Within HISS, MoPt2 in Immm (+1.6% biaxial strain in the (100) plane, other dimensions held) is found to have a theoretical energy gap of 0.00 eV.
Within r2SCAN, Hg3Te2I2 in I213 is found to have a CBM effective mass of 0.29 m_0.
ordered ScSe0.75S0.25 in Pm-3m was studied in LDA (remark: doubtful: the k-mesh, or the interpolation on it, may be too coarse), where its density of electronic states g(E) within roughly 0.2 eV on either side of the Fermi level equals 0.535 states/eV per atom.
LiICl2 in R-3m was studied in PET-OMat-S (machine-learned potential) (remark: without LO-TO splitting), where its top zone-centre optical mode equals 497 cm^-1.
TiWPtAl3 in Amm2 was studied in PET-MAD-S 1.6 (machine-learned potential), where its cell volume per atom equals 15.1 Å3/atom.
MgAl2Te4 in R-3m was studied in rev-vdW-DF2, where its cell volume per atom equals 31.3 Å3/atom.
Within rVV10, SnSc2Te4 in R-3m is found to have a cell volume per atom of 31.7 Å3/atom.
Within HSE06, HfTi2Hg3 in P4/mmm is found to have a density of electronic states g(E) within roughly 0.2 eV on either side of the Fermi level of 0.257 states/eV per atom.
Co3Al in Pm-3m was studied in r2SCAN+rVV10, where its cell volume per atom equals 11.4 Å3/atom.
Within PBEsol, ordered Cd0.25Zn0.75O in P-43m is found to have an incompressibility of 134 GPa.
Within r2SCAN, Sc3TiGa2Co6 in Immm (remark: doubtful: the cells may be in different spin or electronic states, so their differences needn't come from the stated change) is found to have a density of electronic states g(E) within roughly 0.4 eV on either side of the Fermi level of 0.547 states/eV per atom, a maximum zone-centre vibrational frequency of the computational cell of 344.8 cm^-1 and a ΔE_mix vs. Fm-3m ScTiCo2 and Fm-3m ScGaCo2 of 41.74 meV atom⁻¹.
Ta2NbIr in Ama2 was studied in PET-OMAD-S (machine-learned potential), where its Hill shear modulus equals 105.0 GPa, its aggregate Young's modulus Y (VRH) equals 272.7 GPa, its ν_VRH equals 0.299, its speed of sound (longitudinal, polycrystalline) equals 4.775 km/s, its transverse elastic wave velocity in the polycrystal equals 2.556 km/s and its Debye temperature (elastic) equals 332.4 K.